DFT results

compound & symmetry & theory & width of the hyperbolic frequency range [eV] & mean imaginary part of the interband dielectric function from 800 to 2500 nm \\
\hline
LaHfPd₄Al₂ & #187 & r2SCAN & 0.00 & 28 \\